First-principles data

Within HSE, Ag$_2$CeN$_2$ in P$\bar{3}$m1 (remark: doubtful: it includes the strain energy of another functional's geometry) is found to have a formation energy of -0.31 eV/atom. Sc$_2$Mn$_2$Ga$_2$C in C2/m was studied in GGA-PBEsol, where its formation energy equals -0.51 eV/atom. Within DFT-LDA, Y3ScGeBiS2 in Pm (remark: doubtful: it includes the strain energy of another functional's geometry) is found to have a formation energy of -1.51 eV/atom. Within rev-vdW-DF2, AsAt$_3$ in R$\bar{3}$ is found to have a formation energy of -0.31 eV/atom. BaScGeF in P4/nmm was studied in HSE (remark: doubtful: it includes the strain energy of another functional's geometry), where its formation energy equals -1.99 eV/atom. Within MS0, V5CoSi2 in P-4m2 is found to have a formation energy of -0.42 eV/atom. Sc$_2$N$_3$ in P$\bar{3}$m1 was studied in GGA-PBEsol, where its formation energy equals -0.61 eV/atom. Ru$_7$Ni in Pmmm was studied in BEEF-vdW (remark: doubtful: it includes the strain energy of another functional's geometry), where its formation energy equals 0.15 eV/atom.